Task: estimate the PBEsol result for a substitutional aluminum impurity at the silicon site (next to 5 Si, 1 Ta and 4 W) in W$_{3}$TaSi$_{8}$ (Cmmm, orthorhombic) (1 in 24).
Answer: cell parameter a 4.556 angstrom, unit-cell parameter b 7.926 angstrom, c lattice constant 9.096 angstrom, mean dopant-site bond length (CN = 10) 2.651 angstrom and ΔV/V (per-atom volumes) 0.475 %